{"compound": "SiBr3I adsorbed on the TiSi2 (131) facet terminated by silicon and titanium (C54 structure, a axis shortest, c axis longest)", "method": "r²SCAN+rVV10//rev-vdW-DF2", "remark": "the same calculation in rev-vdW-DF2 missed its lab check on binding energies; an adsorbate has partly split; some starts fell apart, so it may be short-lived", "harmonic free energy of adsorption at 10 Pa (200 °C) [eV]": -1.10, "harmonic free energy of adsorption at 10 Pa (300 °C) [eV]": -0.84, "harmonic free energy of adsorption at 10 Pa (400 °C) [eV]": -0.59}
{"compound": "wurtzite AlN", "space_group": "P63mc", "system": "S on N's site next to Zn on Al's site, charge +1, spin 1/2, about Cs symmetry, nucleus: S with 3 Al at 2.19 to 2.27 Å and 1 Zn at 2.23 Å, part of the defect, 3.22 Å from the atom with the most spin", "method": "hybrid DFT (HSE06)", "remark": "the isotropic part lacks core polarization", "principal ³³S hyperfine value (smallest in size) [MHz]": -2.45, "principal ³³S hyperfine value (middle in size) [MHz]": -2.55, "principal ³³S hyperfine value (largest in size) [MHz]": 14.2}